First-principles data

WTiTa2O8 in Cm | HSE06 hybrid DFT | calculated energy band gap 0.00 eV